DFT results

Task: estimate the r2SCAN+rVV10 result for near-interface V_O, monoclinic HfO2(001) on amorphous SiO2 (2.5 Å into the monoclinic HfO2 from interface 1, total charge 0, reaction: among the atoms of the O vacancy + H2, a step that breaks Hf-H and forms Hf-H and Hf-H) (remark: one path at one site in one model; a more direct path may be much lower; a doubtful saddle; no saddle lies above both ends; not checked against measurements).
Answer: transition-state energy relative to the isolated neutral site and gas-phase H2 0.10 eV

Q: What does r2SCAN+rVV10 give for an O vacancy near the interface of amorphous HfO2 on amorphous In3GaZn2O8 (2.9 Å into the amorphous In3GaZn2O8 from interface 1, total charge 0, reaction: the O vacancy + H2 → 2 H on its cations) (remark: one path at one site in one model; not checked against measurements)?
A: The transition-state energy relative to the isolated neutral site and gas-phase H2 is 1.94 eV and the formation energy of the final state from the neutral site and gas-phase H2 is 0.79 eV.

Q: What does r2SCAN+rVV10 give for a regular Si-N bond near the interface of nitrided SiO2 on the polar faces of 4H-SiC (0.3 Å into the amorphous SiO2 from interface 1, the Si face, (0001), of 4H-SiC against nitrided SiO2, total charge 0, reaction: Si-N + H2 → Si-H + H-N) (remark: one path at one site in one model; more than one step, with one saddle converged; not checked against measurements)?
A: The transition-state energy relative to the isolated neutral site and gas-phase H2 is 2.37 eV.

Q: What does r2SCAN give for an O vacancy near the interface of amorphous SiO2 on amorphous InGaZnO4 (6.4 Å into the amorphous InGaZnO4 from interface 1, total charge 0, reaction: the O vacancy + H2 → 2 H on its cations) (remark: one path at one site in one model; may include a change elsewhere in the stack; not checked against measurements)?
A: The transition-state energy relative to the isolated neutral site and gas-phase H2 is 1.43 eV and the formation energy of the final state from the neutral site and gas-phase H2 is 0.17 eV.